Calculated properties

r2SCAN with semicore states run on amorphous InGaZnO4 generated with a cooling rate of 270 K/ps, O atom (bonded to 2 In and 1 Ga at 1.80 to 2.19 Å), quenched, defect-free, sample ID 5 (remark: such values missed their lab check; a learned potential made the glass) finished: nuclear quadrupole coupling constant C_Q of ¹⁷O = 4.11 MHz